Calculated properties

compound & symmetry & case & functional & remark & calculated band gap [eV] & measured \\
\hline
Cs₂ThBr₅I & I4mm & under uniaxial strain of -0.8% in the [100] direction & GGA-PBEsol & - & 3.64 & - \\
Pd₂AuZn₃ & P4/mmm & under 5 GPa pressure & HSE06 & - & 0.00 & - \\
NaLaLi₂Cl₆ & R3 & - & HSE06 & - & 6.60 & - \\
SrP₃ & C2/m & - & HSE06 & - & 1.16 & - \\
Ba₂Zn₃ & Immm & - & LDA & doubtful: it relaxed to a cell whose proportions differ from the given one's by over 8% & 0.00 & - \\
ZrGaAl₂ & I4/mmm & under 5 GPa pressure & vdW-DF3-opt1 & - & 0.00 & - \\
CsZnTlCl₄ & I4mm & - & DSH & - & 6.34 & - \\
Mg₂Cd₂HgTe₅ & R3m & - & AM05 & - & 0.76 & - \\
Ga₆P₃As₂Sb & P3m1 & - & HSE06 & - & 0.31 & - \\
HfTiAu₂ & P4mm & -2.25% biaxial strain parallel to (001), zero out-of-plane strain & HSE12 & - & 0.00 & - \\
trizirconium tetranitride & R3̄m & - & SCAN0 & - & 2.86 & Zr3N4 (cubic Th3P4 type, I-43d): band gap 1.6 eV (direct; spectroscopy combined with theory, soft X-ray spectroscopy) \\
Ga₂AlBP₄ & Amm2 & under uniaxial strain of -4.5% in the [010] direction & HSE06 & - & 1.32 & - \\